Pb6S4SeTe (Cm), P-for-S substitution (P_S) (site 4 of 4), 1 in 12
functional: mBEEF
remark: doubtful: it includes the strain energy of another functional's geometry
energy of substitution: 2.2 eV